Crystal; Symmetry; Case; Functional; Result
ZrW₂C₃; Immm, orthorhombic; on the lattice of ZrTa2C3; rev-vdW-DF2; DOS near EF (about ±0.2 eV) 0.451 states/eV per atom
inverse perovskite Sc₃InN; -; +1.5% uniaxial strain along [001]; r2SCAN; "DOS near EF (about ±0.2 eV) 0.487 states/eV per atom; strain energy Es 2.351 meV atom⁻¹; uniaxial stress (tension positive) 2.890 GPa"
PdTiNi₂Ge₂; P6̄m2, hexagonal; -; rVV10; DOS near EF (about ±0.2 eV) 0.792 states/eV per atom
ordered Hf₀.₅Ti₀.₅Si₂; F222, orthorhombic; -1.2% biaxial strain in the (001) plane; r2SCAN; "DOS near EF (about ±0.2 eV) 0.320 states/eV per atom; average in-plane normal stress (+ tensile, − compressive) -4.235 GPa"